Computed values

| Formula | Symmetry | Functional | Result |
|---|---|---|---|
| CsGaS2-mC16 | - | Boltzmann equation in r2SCAN | proportion of κL due to wave-like phonon tunnelling at 300 K (Boltzmann equation, r2SCAN) 6.47 %; κL anisotropy (max/min) at 300 K from the r²SCAN phonon BTE 7.65; minimum over directions of the r2SCAN lattice thermal conductivity (LTC) at 300 K 0.465 W/m-K; r2SCAN Boltzmann-equation mean phonon linewidth relative to frequency at 300 K 4.63 %; Tr(κL)/3 at 300 K from DFT (r2SCAN) and the Boltzmann transport equation 1.50 W/m-K |
| CaBi2Se4 | R-3m | Boltzmann equation in r2SCAN+rVV10 | proportion of κL due to wave-like phonon tunnelling at 300 K (Boltzmann equation, r2SCAN) 5.99 %; lattice thermal conductivity anisotropy κ_max/κ_min at 300 K (dispersion-corrected r2SCAN) 3.44; lowest directional κL at 300 K (r2SCAN+vdW) 0.92 W/m-K; mean relative phonon linewidth at 300 K (dispersion-corrected r2SCAN) 2.3 %; Tr(κL)/3 at 300 K from DFT (r2SCAN) and the Boltzmann transport equation 2.41 W/m-K |